Formula, Space group, System, experimental value, Method, Remark, Result
shorted metal-ferroelectric-metal structure of Pca2_1 HfO2(001) with Ti-terminated TiN(111) as top and bottom electrodes, -, "8 cation planes thick, rock-salt TiN strained to fit the film, abrupt single-domain model, polarization counted from cubic fluorite, with 1 O added for each outermost cation at its top interface, polarized away from the top interface", -, TASK on r2SCAN+rVV10 geometries, not checked against measurements, n-type Schottky barrier shift at the top interface with respect to the stoichiometric case 0.48 eV
"Si(111), with one H on each top Si atom, after 5.2 exchanges per nm² of H for Cl", -, "one impact of a neutral 50 eV Ar atom, incident along the normal, aimed at a point 0.1 Å from the highest Si atom, on a line that passes 0.10 Å from H 1.5 Å above the top and 0.10 Å from Si at the top, slab at 0 K, depths below the host's highest atom, negative above it", -, r2SCAN molecular dynamics, "one trajectory, not a mean", nearest-neighbor distance dNN of the projectile at 0.8 fs 2.96 angstrom; nearest-neighbor distance dNN of the projectile at 5 fs 2.31 angstrom; nearest-neighbor distance dNN of the projectile at 9.2 fs 1.73 angstrom; nearest-neighbor distance dNN of the projectile at 13.4 fs 1.31 angstrom; nearest-neighbor distance dNN of the projectile at 17.3 fs 1.12 angstrom; nearest-neighbor distance dNN of the projectile at 18.2 fs 1.21 angstrom
the reaction Ir(Me-amd)(CO)2* → Ir(Me-amd)(CO)* + CO* on Ir(111) precovered with 6.2 CH3 per nm², -, "1.61 nm² cell, Me-amd: N,N'-dimethylacetamidinate", -, harmonic transition-state theory on r2SCAN+rVV10//rev-vdW-DF2, "the same calculation in rev-vdW-DF2 missed its lab check on clean surfaces' barriers; may be too fast, as any rise to the separated fragments isn't counted", "log₁₀ of the forward rate constant kf (s⁻¹) at 200 °C 10.1; log₁₀ of the forward rate constant kf (s⁻¹) at 300 °C 10.7; log₁₀ of the forward rate constant kf (s⁻¹) at 400 °C 11.2; log10 γ (reaction probability per gas-phase collision with the surface, no blocking by the layer, 300 °C) 0.0"
amorphous-phase GaF3, -, "reaction Ga(NH3)* + NH3(g) → Ga(NH3)2* at a top Ga atom (originally bonded to 5 F), in-plane supercell area: 1.39 nm2", -, HSE06-D3(BJ)//r2SCAN+rVV10, not checked against measurements; one site of one small amorphous model, reaction energy of the ligand's uptake -1.63 eV
"initially bare Cu(110), then modified (added Cl: 8.4 per nm²)", -, "recoil ejection of CuCl from the surface, kick along the outward normal to the group CuCl as a whole with ligands that it shared with its neighbours, which has 7 Cu-Cu, 1 Cu-Cl and 2 Cl-Cu bonds to the surface and whose Cu lies 1.82 Å below the highest atom, 0.72 nm² cell at 0 K, one trajectory after a recoil of 5.587 eV", -, r2SCAN molecular dynamics, -, increase in potential energy at t = 16.34 fs 0.66 eV; increase in potential energy at t = 33.98 fs 1.21 eV; increase in potential energy at t = 51.83 fs 1.61 eV; increase in potential energy at t = 71.16 fs 2.23 eV; increase in potential energy at t = 91.88 fs 2.53 eV; increase in potential energy at t = 114.77 fs 2.91 eV
V_O–F complex near the Al2O3/In0.5Ga0.5As(110) interface, -, "in amorphous Al2O3 on top of In0.5Ga0.5As(110), 0.3 Å away from their boundary, interface 1", -, HISS, one site in one model; includes a wider rearrangement of the stack; not checked against measurements, "passivation reaction energy Er (products minus reactants) using F2 molecules as the reference, with the Fermi level halfway between the In0.5Ga0.5As band edges -3.77 eV; passivation energy using HF, liberating 1/2 H2, negative when exothermic, with EF at gap centre of In0.5Ga0.5As -0.73 eV"
diffusion of the interstitial H along the coincidence interface of Si-terminated CoSi2(111) with bcc Ta(110), -, "5:8 coincidence cell, rotation angle 24.7°, Ta strained by 0.5% and -1.5%", -, PBEsol, the same calculation in r2SCAN missed its lab check; an idealized interface; the defect probably lies lower away from the interface, defect segregation energy with respect to bulk CoSi2 (negative = bound) -0.96 eV
"layered hexagonal Al0.67Sc0.33N co-doped with 2.08 cat% Ca and 2.08 cat% Ti, held flat", -, "0 GPa, Al30Sc16TiCaN48 quasirandom supercell, single configuration", -, r2SCAN+rVV10, -, effective coordination number of Al 4.6; mean bond length at Al sites 1.979 angstrom; effective coordination number of Sc 4.9; mean bond length at Sc sites 2.114 angstrom; effective coordination number of Ca 4.9; mean bond length at Ca sites 2.255 angstrom
V solute at the Σ9(114)[1-10] STGB in bcc Mo, -, one solute per 0.84 nm² of boundary area, -, r²SCAN, not checked against measurements, "E_seg^FS (substitutional site in bulk Mo → as-cleaved surface site, negative = bound) 0.08 eV"
amorphous indium-gallium oxide (1:5 In:Ga), -, "O atom (neighbours Ga at 1.84 Å (which has 4 O), Ga at 1.84 Å (4 O), Ga at 1.96 Å (5 O); 2.37 Å from the defect) at an O vacancy (charge +2; the missing O was bonded to 3 Ga; nearest metals Ga at 2.1 Å, Ga at 2.3 Å, Ga at 2.7 Å, Ga at 2.7 Å and Ga at 3.8 Å)", -, LAK ΔSCF on r2SCAN geometries, "not checked against measurements; a learned potential made the glass; without the cell's charged background, about 0.2 eV higher per unit of positive charge", O 1s BE shift vs. mean O BE of the defect-free film 0.58 eV
an antiparallel bilayer of GaSe-type AlTe in AbbA CbbC stacking, -, "sites lettered from the bottom, anions in capitals", -, optB86b-vdW, not checked against measurements, computed band-gap energy 1.44 eV
protonolysis reaction BHBr2(g) + H2(g) → BH2Br(g) + HBr(g), -, -, -, ωB97X-D3(BJ), -, ΔS_rxn at 298 K and 1 bar 22.8 J/(mol K); change in zero-point energy on reaction 7.4 kJ mol⁻¹
cubic GaAs, -, "vacancy–H complex (Va(Ga)–H(i)), spin state with total moment 1 μB for defect charge -1 and 0 μB for defect charge -2", -, HSE06 + one-dimensional multiphonon theory, "from an extrapolated curve; other routes probably dominate; such values missed their lab check badly, and real capture can be far faster", "direct multiphonon-emission cross section for valence-band hole capture at 300 K, q = -2 1.1e-16 cm²; direct multiphonon-emission cross section for valence-band hole capture at 150 K, q = -2 3.3e-18 cm²; direct multiphonon-emission cross section for valence-band hole capture at 450 K, q = -2 8.8e-16 cm²; hole trapping coefficient at 300 K via direct multiphonon emission, trap charge state -2 prior to capture 1.6e-09 cm³/s; Ea(σp) near 300 K, q = -2 before capture 0.14 eV"
AlAs, #216, held under 8 GPa hydrostatic compression, AlAs (F-43m) at ambient pressure: a = 5.662 Å, PBEsol, -, lattice parameter a 5.505 angstrom
"hydroxylated HfO2 (monoclinic) (-111), 2.3 terminal + 2.3 bridging OH/nm^2", -, "reaction O-H* + Mn(EtCp)2 → O-Mn(EtCp)* + EtCpH (first ligand exchange), 1.31 nm² simulation cell", -, HSE06-D3(BJ)//r2SCAN+rVV10, not checked against measurements, ΔE_des of the gaseous product 0.60 eV
a single Fe adatom on monolayer WS2, -, -, -, r2SCAN+rVV10, -, "closest S separation at the energetically most favourable adsorption site 2.14 angstrom; height above the topmost atom of the clean surface at the most stable adsorption site 1.01 angstrom; q_Bader at the most stable adsorption site 0.66 e; adatom local spin magnetic moment, magnitude, by Hirshfeld analysis at the energetically most favourable site 2.27 Bohr magnetons"